DFT results

Task: estimate the HSE06 result for Te2S3Cl (P-1).
Answer: calculated Eg 1.7 eV

Task: estimate the r²SCAN result for IrPtO4 (I41md).
Answer: calculated Eg 0.1 eV

Q: What does HSE06 give for iron(II) ultraphosphate (P21/c)?
A: The calculated Eg is 4.0 eV.

Q: What does HSE06 give for HfPm2Rb2Se6 (C2/m) (remark: 4f levels left out)?
A: The calculated Eg is 2.4 eV.

Task: estimate the HSE06 result for Ca4As3 (Pbam).
Answer: calculated Eg 1.1 eV

Task: estimate the HSE06 result for Y2HoSmN4 (P2/m) (remark: 4f levels left out).
Answer: calculated Eg 0.9 eV

Task: estimate the HSE06 result for La2ZnSi2 (P4/mbm).
Answer: calculated Eg 0.0 eV

Q: What does HSE06 give for LaPb2KBr8 (P2/m)?
A: The calculated Eg is 3.9 eV.

Q: What does r²SCAN give for AgCa3Si3 (C2/m)?
A: The calculated Eg is 0.0 eV.

Q: What does HSE06 give for Yb2Ba3O5Cl2 (I4/mmm)?
A: The calculated Eg is 4.9 eV.

Task: estimate the HSE06 result for RbPbTiCl6 (P1).
Answer: calculated Eg 2.7 eV

Task: estimate the r²SCAN result for Ga6Ca2Sr (P6/mmm).
Answer: calculated Eg 0.0 eV

Task: estimate the GW (G0W0 from r2SCAN) result for Sc2BaO4 (C2/c).
Answer: calculated Eg 6.4 eV

Task: estimate the HSE06 result for SnAg4Sr2Ge3 (P-4m2).
Answer: calculated Eg 0.0 eV

Q: What does r2SCAN+U give for Mo3Sr4O10 (Immm)?
A: The calculated Eg is 0.0 eV.

Task: estimate the HSE06 result for ZrLi2GeTe4 (P2/m).
Answer: calculated Eg 0.1 eV